NaBiTi2O6 (P4mm), Si_Bi, 1 in 4
functional: r2SCAN
lattice constant a: 5.305 Å
c: 4.683 Å
average distance from the impurity site to the 4 nearest atoms: 1.658 Å
relative change in volume per atom: 4.293 %